Na2Ge2Se5 (#33)
functional: r²SCAN+rVV10
effective mass of electrons: 0.51 m0

K3PaV2O8 (#12)
functional: r2SCAN
effective mass of electrons: 3.70 m0

Bi2CdO4 (I41/amd)
functional: r2SCAN
effective mass of electrons: 1.60 m0

KCoUSe3 (Cmcm)
functional: r²SCAN+rVV10
effective mass of electrons: 3.80 m0

C9H12N4O (#4)
functional: r²SCAN+rVV10
effective mass of electrons: 5.30 m0

CsAgYBr5 (#15)
functional: r²SCAN+rVV10
effective mass of electrons: 0.65 m0

KNaAs3 (Fmmm)
functional: r²SCAN+rVV10
effective mass of electrons: 0.34 m0

K6Be8O11 (#2)
functional: r2SCAN
effective mass of electrons: 0.57 m0